silicon (Si) (space group Fd-3m), Si-site Mn at a full 60° dislocation, Burgers vector 1/2⟨110⟩, line along ⟨110⟩, glide plane (111), core structure: glide set, with a 5/7 ring and its core atoms paired along the line, one defect per 15.4 Å of line by r2SCAN meta-GGA (remark: this method missed its lab check) => Eb to the dislocation (Eb > 0 attractive), EF − E_VBM = 0.21 eV 1.38 eV, Eb to the dislocation (Eb > 0 attractive), EF − E_VBM = 0.34 eV 1.38 eV
gallium(III) arsenide (GaAs) (space group F-43m), Au_Ga at the Ga core of the 30° Shockley partial dislocation, Burgers vector 1/6⟨112⟩, line along ⟨110⟩, glide plane (111), core structure: glide set, with its core atoms paired along the line, one defect per 16.0 Å of line by dielectric-dependent r2SCAN hybrid on r2SCAN geometries (remark: the same calculation in r2SCAN missed its lab check in Si) => binding energy to the dislocation (positive = attractive) for a mid-gap Fermi level, charge state 0 at the core and -1 in the bulk 1.11 eV
InP (space group F-43m), Cd on In's site at the In core of the 30° Shockley partial, Burgers vector 1/6⟨112⟩, line along ⟨110⟩, glide plane (111), core structure: glide set, with its core atoms paired along the line, one defect per 16.7 Å of line by r2SCAN meta-GGA (remark: this method missed its lab check in Si; includes the potential of a charged line, which depends on the cell) => Eb to the dislocation (Eb > 0 attractive), EF − E_VBM = 0.56 eV 0.87 eV, Eb to the dislocation (Eb > 0 attractive), EF − E_VBM = 1.01 eV 0.02 eV
silicon carbide (SiC) (space group F-43m), Ta_Si at the Si core of the 30° Shockley partial dislocation, Burgers vector 1/6⟨112⟩, line along ⟨110⟩, glide plane (111), core structure: glide set, with its core atoms paired along the line, one defect per 12.3 Å of line by dielectric-dependent r2SCAN hybrid on r2SCAN geometries (remark: the same calculation in r2SCAN missed its lab check in Si) => defect–dislocation binding energy for q = +1, positive for attraction 0.74 eV